According to r2SCAN meta-GGA, an O atom (bonded to 1 In, 1 Ga and 2 Zn; 2.70 Å from the defect) at an O vacancy (charge +2; the missing O was bonded to 1 In, 1 Ga and 2 Zn; nearest metals In at 2.3 Å, Zn at 2.4 Å, Zn at 2.5 Å, Ga at 2.8 Å and Zn at 3.4 Å) in amorphous InGaZnO4 of low density (5.24 g/cm³) (remark: such values missed their lab check; a learned potential made the glass) has a ¹⁷O quadrupole coupling constant (C_Q) of 4.38 MHz and an EFG asymmetry parameter η of 0.69.